First-principles data

Within r2SCAN+rVV10, a neutral aluminum-on-arsenic antisite defect (Al_As) (site 2 of 2) in Al4PAs3 [I-42m] (64-atom cell) is found to have a net μ_spin per cell of 2 μB and a largest local spin magnetic moment μ_spin of 0.357 μB.

Within r2SCAN+D3(BJ), tellurium on the chlorine site (Te_Cl) (site 2 of 2) in Rb4AuICl2 [P2/m] (1 in 8) is found to have a net μ_spin per cell of 1 μB and a largest local spin magnetic moment μ_spin of 0.771 μB.